| Formula | Case | Functional | Remark | Minimum Br-Ta distance between adsorbate Br and surface Ta [Å] |
|---|---|---|---|---|
| Br2 adsorbed on bare cubic TaN(100), distorted | coverage 0.65 per nm², reacted: split into 2 × Br (on Ta), 1 Br-Br bond opened | RPBE | the thin slab distorts; the surface is metastable, as it has a lower form | 2.58 |